First-principles data

When the etch step *AlCl2 + Cl2(g) → *AlCl2-Cl + Cl (on 1 Al and 1 N), where Cl is shared with Al (Cl2 splitting its Cl-Cl bond; once the site has reacted with 2 Cl2) on bare AlN(10-10) surface (simulation cell with a 0.93 nm² cross-section parallel to the surface) is calculated with r2SCAN+rVV10 (remark: the saddle covers only a later part of the step), the Bader charge of the reacting Al atom at the transition state is 2.49 e and the Bader charge of the reacting N atom at the transition state is -1.61 e. When the reaction (O)2Al(OiPr)* + H2O → (O)2Al(OH)* + iPrOH (co-reactant's ligand exchange; following O-H* + AlMe2(OiPr) → O-AlMe(OiPr)* + CH4 and then O-H* + O-AlMe(OiPr)* → (O)2Al(OiPr)* + CH4; the grafted Al is bonded to two O and one OH of the surface) on α-Al₂O₃(0001), hydroxylated, 15.3 bridging OH groups/nm² (cell cross-section 1.37 nm² parallel to the surface) is calculated with r2SCAN+rVV10, the Bader charge of the reacting Al atom at the transition state is 2.59 e and the Bader charge of the reacting H atom at the transition state is 0.63 e.